Simulation summary

According to r2SCAN, Ga2GeO4 (Ama2, #40) has a ρ of 4.45 g/cm³, an E_hull (compound itself excluded from the hull) of 124 meV per atom and a cohesive energy per atom of 4.75 eV/atom. At the HSE06 level, RuSn (P213, #198) shows a calculated minimum vertical gap between the valence and conduction bands of 0.54 eV. According to r2SCAN, a (110)-oriented surface of ZrNbO4 (C2/m, #12) has a surface energy σ of 0.94 J/m². At the r2SCAN, for the best-conducting or the mean polarisation level, Sr2RuNbO6 (P21/c, #14) (wavelength: 633, thickness: 10) shows an Epl of the lowest plasmon mode (best-conducting or average polarization) of 0.88 eV. According to r2SCAN+rVV10, Nb3N2 (R-3c, #167) has a ρ of 8.24 g/cm³, an E_hull (compound itself excluded from the hull) of 32 meV per atom, a cohesive energy per atom of 7.18 eV/atom and a density of states at the Fermi level of 0.50 per eV per atom. At the Boltzmann equation in the hybrid HSE06 level, V4O5F7 (P1, #1) (remark: without scattering by spins) shows a lattice thermal conductivity anisotropy κ_max/κ_min at room temperature (HSE06) of 1.51, a smallest principal value of the lattice thermal conductivity tensor at room temperature (HSE06) of 3.47 W/mK and a mean phonon thermal conductivity at room temperature from Boltzmann transport with the HSE06 hybrid functional of 4.40 W/mK. At the ensemble Monte Carlo (on r2SCAN's valleys corrected by HSE06) level, ordered AgInSe0.5S1.5 (C2, #5) shows an electron ⟨v⟩ over the first 50 nm travelled at F = 100 kV/cm of 3.38 10⁷ cm/s and an electron vd (100 kV/cm) of 0.93 10⁷ cm/s. According to r2SCAN, AgMg2InTe4 (I-42m, #121) has a total magnetic moment per atom of 0.00 Bohr magnetons per atom. According to r2SCAN, a (001)-oriented surface of Tb6RhCd5 (Immm, #71) has a surface energy σ of 1.03 J/m². According to r2SCAN, Zr3Fe4Si4 (Immm) has an average interband ε2 from 800 to 2500 nm of 35.5, an average 700–1350 nm optical absorption per particle volume for a small spherical nanoparticle in water of 4.861 μm² per μm³ and an average 400–700 nm optical absorption per particle volume for a small spherical nanoparticle in water of 13.9 μm² per μm³. Measurements on CaPtF6 (R-3) find a density of 4.86 g/cm³ (LiSbF6 type, powder). At the optB86b-vdW level, CaPtF6 (R-3, #148) shows a ρ of 5.06 g/cm³ and an E_hull (compound itself excluded from the hull) of -89 meV per atom. In experiments on Cr2S3 (phase not stated), the band gap is 0.9 eV (n-type). According to r2SCAN, trigonal Cr2S3 has a calculated band gap of 0.83 eV. According to r2SCAN+rVV10, In3Te2Se2 (R-3m, #166) has a plasma frequency along the a axis of 3.90 eV, an ωp,b of 3.90 eV, a Drude plasma frequency for E ∥ c of 1.35 eV and a largest principal plasma frequency of 3.90 eV. According to r2SCAN+D4, CuHg2BS4 (I-42m, #121) has a total magnetic moment per atom of 0.00 Bohr magnetons per atom. At the r2SCANh level, stannite-type Cu2ZnSiS4 shows a high-frequency dielectric constant of 6.19, a lowest zone-center optical phonon frequency of 85 cm⁻¹ and a top of the phonon spectrum at Γ with the LO–TO correction applied of 542 cm⁻¹. At the HSE06 level, AgMg2AlS4 (I-42m, #121) shows an atomic volume of 22.1 A^3/atom. At the G0W0 with spin-orbit coupling level, ordered GeTe0.25Se0.75 (R3m, #160) shows a calculated band gap of 0.31 eV. At the AMSET without the carriers' screening of phonons (r2SCAN's bands fitted to HSE06's, with spin-orbit coupling) level, CuBS2 (I-42d, #122) shows a ratio of POP to total scattering rate for electrons in the pristine crystal at T = 600 K of 91 %, a ratio of the maximum n-type power factor along the best axis to the worst-axis power factor at the same carrier concentration (AMSET, 600 K) of 1.2, a maximum n-type power factor along the best axis at 600 K (AMSET) of 30.1 μW/(cm K²), an electrical conductivity at an electron concentration of 10¹⁹ cm⁻³ and 600 K (AMSET) of 122 S/cm and an electron mobility at n = 10¹⁹ cm⁻³ and 600 K (AMSET) of 76 cm2/V·s. According to HSE06, PbSiTeO6 (P312) has a total magnetic moment per atom of 0.00 Bohr magnetons per atom. According to r2SCAN, Sc2AsS (R-3m) has a 300 K resistivity of 8-nm-wide square nanowires from r2SCAN, corrected for spin-orbit interaction where applicable of 37.0 μΩ cm, an electron Drude lifetime τD at room temperature from r2SCAN, with spin–orbit correction if any of 11.0 fs, a r2SCAN Ziman electron-phonon resistivity at 77 K, SOC-corrected where applicable of 1.93 μΩ cm, a ħω_p (r2SCAN, incl. any SOC correction) of 4.93 eV, a (1/ρ)(dρ/dT) of the phonon-limited resistivity at room temperature in r2SCAN with any SOC correction of 0.384 % per K and a maximum-to-minimum directional resistivity ratio of 1.10. At the PBEsol level, MgSn3 (Pm-3m, #221) shows a ρ of 6.31 g/cm³, an E_hull (compound itself excluded from the hull) of 17 meV per atom and a density of states at the Fermi level of 0.37 per eV per atom. At the r2SCAN, for the best-conducting or the mean polarisation level, Mn4Co5Ga (P4/mmm, #123) (remark: above a zero of ε1 at 1.55 eV that is too damped to count) shows an Epl of the lowest plasmon mode (best-conducting or average polarization) of 15.82 eV. At the r2SCANh level, defect zinc-blende Si3P4 shows a high-frequency dielectric constant of 10.56, a lowest zone-center optical phonon frequency of 165 cm⁻¹ and a top of the phonon spectrum at Γ with the LO–TO correction applied of 542 cm⁻¹. According to Boltzmann equation in r2SCAN, MgCrO4 (Cmcm, #63) has a relative coherence contribution to the lattice thermal conductivity at room temperature (BTE, r2SCAN) of 3.34 %, a lattice thermal conductivity anisotropy ratio κ_max/κ_min at room temperature (BTE, r2SCAN) of 1.82, a lowest directional κL at room temperature (r2SCAN, phonon BTE) of 7.33 W/mK, a mean fractional phonon linewidth at room temperature from r²SCAN Boltzmann transport calculations of 1.51 %, a directionally averaged lattice thermal conductivity κL at room temperature from the r2SCAN phonon BTE of 9.64 W/mK and an isotropically averaged lattice contribution to the thermal conductivity for a crystallite size of 50 nm at room temperature (DFT, r2SCAN) of 6.1 W/mK.